Calculated properties

Compound & Case & Functional & Enthalpy of mixing from the two-dimensional end members GeTe and GeSe of the same structure type [meV per atom] \\
\hline
Ge₄Se₃Te & 2D slab & PET-OMAD-S (machine-learned potential) & 2.645 \\